Simulation summary

1. B4 zinc monoxide, In at the Zn position (In$_{Zn}$), +1 charge state, excluding phonon scattering by free carriers, isotropic average: PBEsol (partly with r2SCAN force constants) + T-matrix and Boltzmann transport (remark: the same calculation in r2SCAN missed its lab check on dopants that give free carriers; the defect's scattering is probably a little low) threshold defect concentration (lowering the lattice thermal conductivity at 300 K by 10%) 3e+19 cm⁻³, threshold defect concentration (lowering the lattice thermal conductivity at 300 K by 50%) 5.5e+20 cm⁻³
2. zinc blende indium monophosphide (No. 216), O at the P position (O$_{P}$), charge state +1, free-carrier scattering neglected: HSE06 (partly with r2SCAN force constants) + T-matrix and Boltzmann transport (remark: the same calculation in r2SCAN missed its lab check on dopants that give free carriers; the defect's scattering is probably a little low; the change in the bonds probably reaches beyond the atoms calculated) threshold defect concentration (lowering the lattice thermal conductivity at 300 K by 10%) 1.5e+19 cm⁻³, threshold defect concentration (lowering the lattice thermal conductivity at 300 K by 50%) 2.2e+20 cm⁻³
3. zinc blende gallium monophosphide (No. 216), vacancy on the P sublattice, charge state +3, free-carrier scattering neglected: HSE06 (partly with r2SCAN force constants) + T-matrix and Boltzmann transport (remark: the same calculation in r2SCAN missed its lab check on dopants that give free carriers; the defect's scattering is probably a little low; a lower structure may have been missed; this charge state may not be the stable one) threshold defect concentration (lowering the lattice thermal conductivity at 300 K by 10%) 1.1e+18 cm⁻³, threshold defect concentration (lowering the lattice thermal conductivity at 300 K by 50%) 1.6e+19 cm⁻³
4. zinc blende aluminum monophosphide, Ge at the Al position (Ge$_{Al}$), charge state +1, free-carrier scattering neglected: r2SCAN + T-matrix and Boltzmann transport (remark: this method missed its lab check on dopants that give free carriers; the defect's scattering is probably a little low) threshold defect concentration (lowering the lattice thermal conductivity at 300 K by 10%) 1.3e+19 cm⁻³, threshold defect concentration (lowering the lattice thermal conductivity at 300 K by 50%) 1.8e+20 cm⁻³
5. wurtzite aluminium nitride (No. 186), Zn in an interstitial position (Zn$_{i}$), +2 charge state, excluding phonon scattering by free carriers, isotropic average: PBEsol (partly with r2SCAN force constants) + T-matrix and Boltzmann transport (remark: the same calculation in r2SCAN missed its lab check on dopants that give free carriers; the defect's scattering is probably a little low) threshold defect concentration (lowering the lattice thermal conductivity at 300 K by 10%) 2.8e+18 cm⁻³, threshold defect concentration (lowering the lattice thermal conductivity at 300 K by 50%) 4.3e+19 cm⁻³
6. zinc-blende BP (F-43m), Hf on B's site, charge +1, Hf relaxed off the site, no free-carrier scattering: PBEsol (partly with r2SCAN force constants) + T-matrix and Boltzmann transport (remark: the same calculation in r2SCAN missed its lab check on dopants that give free carriers; from a small supercell, whose images affect the defect strongly) threshold defect concentration (lowering the lattice thermal conductivity at 300 K by 10%) 7.6e+17 cm⁻³, threshold defect concentration (lowering the lattice thermal conductivity at 300 K by 50%) 1.4e+19 cm⁻³
7. alpha-germanium, Si in an interstitial position (Si$_{i}$), charge state +2, free-carrier scattering neglected: r2SCAN + T-matrix and Boltzmann transport (remark: this method missed its lab check on dopants that give free carriers) threshold defect concentration (lowering the lattice thermal conductivity at 300 K by 10%) 1.5e+19 cm⁻³, threshold defect concentration (lowering the lattice thermal conductivity at 300 K by 50%) 3.7e+20 cm⁻³
8. α-aluminium oxide (No. 167), In at the Al position (In$_{Al}$), orientational average, In in an off-center position, net defect charge -2, free-carrier scattering omitted: HSE06 (partly with r2SCAN force constants) + T-matrix and Boltzmann transport (remark: the same calculation in r2SCAN missed its lab check on dopants that give free carriers; the defect's scattering is probably a little low; may not be converged in the phonon mesh) threshold defect concentration (lowering the lattice thermal conductivity at 300 K by 10%) 1.4e+19 cm⁻³, threshold defect concentration (lowering the lattice thermal conductivity at 300 K by 50%) 2.3e+20 cm⁻³
9. wurtzite gallium mononitride, Sc at the Ga position (Sc$_{Ga}$), charge state 0, orientational average: HSE06 (partly with r2SCAN force constants) + T-matrix and Boltzmann transport (remark: the same calculation in r2SCAN missed its lab check; from a small supercell, whose images affect the defect strongly) threshold defect concentration (lowering the lattice thermal conductivity at 300 K by 10%) 2.8e+19 cm⁻³, threshold defect concentration (lowering the lattice thermal conductivity at 300 K by 50%) 3.6e+20 cm⁻³
10. 3C-carborundum (No. 216), Sc at the Si position (Sc$_{Si}$), charge state -1, free-carrier scattering neglected: HSE06 (partly with r2SCAN force constants) + T-matrix and Boltzmann transport (remark: the same calculation in r2SCAN missed its lab check on dopants that give free carriers; the defect's scattering is probably a little low; may not be converged in the phonon mesh; from a small supercell, whose images affect the defect strongly) threshold defect concentration (lowering the lattice thermal conductivity at 300 K by 10%) 3.8e+18 cm⁻³, threshold defect concentration (lowering the lattice thermal conductivity at 300 K by 50%) 9.1e+19 cm⁻³
11. zinc-blende GeSi (F-43m), interstitial Mg, ordered model, charge +2, no free-carrier scattering: r2SCAN + T-matrix and Boltzmann transport (remark: this method missed its lab check on dopants that give free carriers; the real, disordered material conducts heat much less well) threshold defect concentration (lowering the lattice thermal conductivity at 300 K by 10%) 1.7e+19 cm⁻³, threshold defect concentration (lowering the lattice thermal conductivity at 300 K by 50%) 2.7e+20 cm⁻³
12. cubic C (carbon) (No. 227), substitutional H (H$_{C}$), +1 charge state, H displaced from the lattice site on relaxation, without phonon–carrier scattering: r2SCAN + T-matrix and Boltzmann transport (remark: this method missed its lab check on dopants that give free carriers) threshold defect concentration (lowering the lattice thermal conductivity at 300 K by 10%) 1.9e+18 cm⁻³, threshold defect concentration (lowering the lattice thermal conductivity at 300 K by 50%) 2.5e+19 cm⁻³
13. cubic indium monoarsenide (No. 216), Fe at the In position (Fe$_{In}$), neutral defect with 5 unpaired electrons: PBEsol (partly with r2SCAN force constants) + T-matrix and Boltzmann transport (remark: the same calculation in r2SCAN missed its lab check; leaves out scattering by the defect's spin or reorientation; the host's gap nearly or wholly closes in this functional) threshold defect concentration (lowering the lattice thermal conductivity at 300 K by 10%) 2.6e+19 cm⁻³, threshold defect concentration (lowering the lattice thermal conductivity at 300 K by 50%) 4.3e+20 cm⁻³
14. rhombohedral ZnInGaO$_{4}$ (IGZO) (No. 160), As at the Zn position (As$_{Zn}$), ordered cell, q = +1, no phonon-electron scattering, isotropic average: r2SCAN + T-matrix and Boltzmann transport (remark: this method missed its lab check on dopants that give free carriers; the defect's scattering is probably a little low; the real, disordered material conducts heat much less well) threshold defect concentration (lowering the lattice thermal conductivity at 300 K by 10%) 1.8e+19 cm⁻³, threshold defect concentration (lowering the lattice thermal conductivity at 300 K by 50%) 3.9e+20 cm⁻³
15. elemental silicon-I, substitutional O (O$_{Si}$), neutral, O relaxed off-center, resembling a vacancy-interstitial pair: HSE06 (partly with r2SCAN force constants) + T-matrix and Boltzmann transport (remark: the same calculation in r2SCAN missed its lab check; from a small supercell, whose images affect the defect strongly) threshold defect concentration (lowering the lattice thermal conductivity at 300 K by 10%) 1.7e+18 cm⁻³, threshold defect concentration (lowering the lattice thermal conductivity at 300 K by 50%) 3.1e+19 cm⁻³
16. monoclinic zirconium oxide (No. 14), Mg at the Zr position (Mg$_{Zr}$), -2 charge state, excluding phonon scattering by free carriers, isotropic average: r2SCAN + T-matrix and Boltzmann transport (remark: this method missed its lab check on dopants that give free carriers; the defect's scattering is probably a little low; the host's anharmonic force constants fit less well than usual) threshold defect concentration (lowering the lattice thermal conductivity at 300 K by 10%) 6.4e+19 cm⁻³, threshold defect concentration (lowering the lattice thermal conductivity at 300 K by 50%) 9.7e+20 cm⁻³